Computed values

Compound; Space group; Case; Theory; Remark; Result
Ba2 Cd1 Te3; #62; neutral Te monovacancy (site 3 of 3), 48-atom cell, μi = μi(pure element); MACE-MPA-0 (machine-learned potential); -; formation energy 2.19 eV
Ge2 N1 Sc2 Ti2; #139; (100) surface, 4.0 Å thick film; PBEsol; -; work function 3.35 eV
Pd1 S2 Se4 V2; #12; neutral Pd on the S site, 27-atom supercell; LDA; -; density of states within about 0.4 eV of the Fermi level 0.389 states/eV per atom
Mo1 Si2 Ta3; #42; (110) surface, 8.7 Å thick film; r2SCAN; -; work function 3.98 eV
RbKCaH4; I4mm; (100) surface, 6.6 Å film; PET-OMAD-S (machine-learned potential); -; surface energy 0.28 J/m2
TiCr2Pt9; P4/mmm; Mn substituting for Cr, 1 in 8; PBEsol; -; "lattice constant a 3.878 Å; lattice constant c 11.63 Å; mean distance from the doped site to its 12 nearest neighbours 2.753 Å; change in volume per atom 0.055 %"
Au2 Ca1 Mg1; -; (10-10)-oriented film, thickness ≈ 9 Å, indices referred to the ordered cell, Pd substituted for the outermost Au; vdW-DF-C09; doubtful; density of states within about 0.2 eV of the Fermi level 0.363 states/eV per atom
Mo1 O6 Sc3; #148; -; r2SCAN; -; largest spin moment on one atom 1.891 μB
Zr2TaSi2; P4/mbm; (100) surface, 13.7 Å film; r2SCAN; -; surface energy 2.71 J/m2
Cd1 Ga6 N2 P5; #44; dopants close together; r2SCAN+D3(BJ)-ATM; doubtful: the moment doesn't fit the electron count, so bands are partly filled on this k-mesh; calculated gap between filled and empty levels 0.000 eV
Co3 Ni2 Ru2; #160; -; r2SCAN; -; "lattice constant a 2.566 Å; lattice constant c 43.48 Å; density 9.973 g/cm³; mean distance to the nearest neighbour 2.504 Å; shortest distance between two atoms 2.477 Å"
ordered InP₀.₂As₀.₄Sb₀.₄; #44; (100) surface, 8.8 Å thick film; LDA; -; electron affinity 4.14 eV
Ba1 Ge2 Ir1 Pt1; #119; neutral Pt on the Ir site, 25-atom cell, μi = μi(pure element); N12; doubtful: it includes the strain energy of another functional's geometry; formation energy -0.07 eV
La1 Rh1 Si1; #198; Ga substitutional on Si, 1/8 substitution; PBEsol; -; density of states within about 0.4 eV of the Fermi level 0.550 states/eV per atom
B12 Pu1; #225; -; PBEsol; -; "density of states within about 0.4 eV of the Fermi level 0.256 states/eV per atom; spin polarisation near the Fermi level 29.60 %; largest spin moment on one atom 3.983 μB"
Sc1 Zn5 Zr2; #139; (100) surface, 11.1 Å thick film; PBEsol; -; density of states within about 0.2 eV of the Fermi level 0.769 states/eV per atom
Al9 Mg5; #166; neutral Mg on the Al site (site 1 of 3), 56-atom supercell, Mg-rich conditions; r2SCAN; -; formation energy 0.29 eV
Sc7 Te1; #63; S substitutional on Te, 1/4 substitution; r2SCAN; -; density of states within about 0.4 eV of the Fermi level 1.205 states/eV per atom
Ta4 Te10 W1; #8; neutral Ta monovacancy (site 4 of 4), 45-atom cell, μi = μi(pure element); HSE06; doubtful: it includes the strain energy of another functional's geometry; formation energy 3.26 eV
ordered MoS₀.₆Se₁.₄; #8; neutral Mo monovacancy (site 5 of 5), 45-atom supercell; LDA; doubtful; calculated widest gap near the Fermi level 0.533 eV
Ge4 Ni3 Ti1 Y2; #115; Mn substitutional on Ni (8-fold site), 1/12 substitution; r2SCAN; -; "lattice constant a 3.994 Å; lattice constant c 10.41 Å; mean distance from the doped site to its 8 nearest neighbours 2.635 Å; change in volume per atom -0.105 %"
Ru1 Sc2 Sn1; #123; -; r2SCAN; -; volume 19.5 Å³/atom
Ga1 Rh1 Ru1 Zr1; #216; (110) surface, 4.4 Å thick film; PBEsol; -; surface energy 2.02 J/m2
Ge1 Nb1 O6 Sc1; #102; Fe substitutional on Ge, doped with 25% iron; HSE06; -; "lattice constant a 4.668 Å; lattice constant c 9.077 Å; mean distance from the doped site to its 6 nearest neighbours 1.917 Å; change in volume per atom 0.643 %"
ordered In₀.₇₅Ga₀.₂₅Se₀.₇₅S₀.₂₅; #8; -; PBE0-1/3; -; calculated band gap 2.12 eV
ordered ZrAgSi₁.₂₅Ge₀.₇₅; #121; -; SOGGA; doubtful: it includes the strain energy of another functional's geometry; formation energy -0.50 eV/atom
CsAu2F7; C2/c; (001) surface, 6.3 Å film; r2SCAN+D3(BJ)-ATM; -; surface energy 0.17 J/m2
F2 H4 Hf1 K2; #38; -; GW (G₀W₀@HSE06); -; calculated band gap 6.42 eV
Bi2 Cu1 O4; #139; -; HSE06; -; density of states within about 0.4 eV of the Fermi level 0.095 states/eV per atom
B1 Ca1 Pt3; #162; neutral Pt monovacancy, 30-atom cell, μi = μi(pure element); r2SCAN; -; formation energy 2.30 eV
Ni1 Sc1 Y2 Zn2; #10; -; r2SCAN; -; mean distance from Y to its 14 nearest neighbours 3.183 Å
Sc6SbAs3S2; P-1; -; HSE06; -; density of states within about 0.4 eV of the Fermi level 0.265 states/eV per atom